DFT results

Formula; Space group; Theory; Result
Hf3Ni4As4; Pm, monoclinic; r2SCAN; calculated electronic band gap E_g with SOC included 0.00 eV
RbAgFe2Br8; P-3, trigonal; r²SCAN+U+rVV10; total magnetic moment per atom 0.0 μB per atom
CaPdGa2Al4; P4/mmm; r2SCAN; "single-crystal elastic constant C11 159 GPa; single-crystal elastic constant C12 23.1 GPa; single-crystal elastic constant C13 69.2 GPa; single-crystal elastic constant C33 132 GPa; single-crystal elastic constant C44 55.6 GPa; single-crystal elastic constant C66 39.8 GPa"
BaNiSn; P21/c; r2SCAN; "ratio of absorption cross-section to particle volume for a small sphere suspended in water at wavelengths of 400 to 700 nm 22 μm²/μm³; ratio of absorption cross-section to particle volume for a small sphere suspended in water at wavelengths of 700 to 1350 nm 7.0 μm²/μm³"
NaNi2NpO6; R3; r²SCAN+U shifted to the HSE06 gap; "calculated optical absorption onset relative to E_g 0.03 eV; direct absorption edge (α = 10 μm⁻¹) 3.30 eV; direct absorption coefficient at 589 nm 0.00 per μm; theoretical maximum power conversion efficiency of a 0.5 μm thick solar cell from direct absorption 9.9 %"
ZrFeAl2; P2_1/m, monoclinic; r2SCAN; total magnetic moment per atom 0.0 μB per atom
CaRh12B6; R-3m, rhombohedral; r2SCAN; "average Bader charge of Ca 1.50 e; average Bader charge of Rh -0.14 e; average Bader charge of B 0.04 e"
BaGeV2O8; C2/m, monoclinic; r2SCAN; "hole effective mass along the b axis 1.2 m0; valence-band hole effective mass at an angle of 8° to a 4.2 m0; hole effective mass at 8° from the c* axis 18 m0"
Sr2MgCu2Zn; Ibam; r2SCAN; "ε_1 at 633 nm -12; imaginary relative permittivity (2nk) at 633 nm 15"
Tl2U2O7; C2/m, monoclinic; HSE06; "calculated E_g (direct) 3.14 eV; calculated electronic band gap E_g with SOC included 2.72 eV; calculated lowest direct bandgap including spin-orbit interaction 2.72 eV"
Ca4Au3; R-3m; r2SCAN; "ε_1 at 633 nm -11; imaginary relative permittivity (2nk) at 633 nm 5.9"
Ta3B4; Immm, orthorhombic; r2SCAN; "bare plasma frequency ω_pl 6.03 eV; √⟨v_F²⟩ 7.71 ×10⁵ m/s; ρ_0 × λ 10.8 ×10⁻¹⁶ Ω m²; minimum plasma energy ħω_p 5.60 eV; plasma frequency along the direction where it is highest 6.60 eV; ρλ product along the best axis 8.90 ×10⁻¹⁶ Ω m²"